[r2SCAN+rVV10//PBE0-D3(BJ)] gas-phase reaction HCOOH → COOH + H (remark: not checked against measurements): enthalpy of reaction at 298 K = 393.5 kJ/mol
[r2SCAN+rVV10//PBE0-D3(BJ)] gas-phase reaction BH2I → BH2 + I (remark: not checked against measurements): enthalpy of reaction at 298 K = 351.7 kJ/mol
[PBE0-D3(BJ)//ωB97X-D3(BJ)] gas-phase reaction HfCp2Cl2 + cyclo[NHSiH2NHSiH2] → Hf(cyclo[NSiH2NHSiH2])CpCl2 + CpH, second reactant: a molecular model of a silazane ring of two Si; surface modeled: silicon nitride (remark: not checked against measurements; a structure keeps a stray imaginary mode): ΔH_rxn at 298 K = 40.9 kJ/mol
[ωB97M-V//PBE0-D3(BJ)] gas-phase reaction GaMe2(OiPr) + H2O → GaMe(OH)(OiPr) + CH4 (remark: not checked against measurements): enthalpy of reaction at 298 K = -69.2 kJ/mol, Gibbs free energy of reaction at 298 K and 1 bar = -64 kJ/mol, Gibbs free energy of reaction at 500 K and 1 bar = -61 kJ/mol, Gibbs free energy of reaction at 700 K and 1 bar = -58 kJ/mol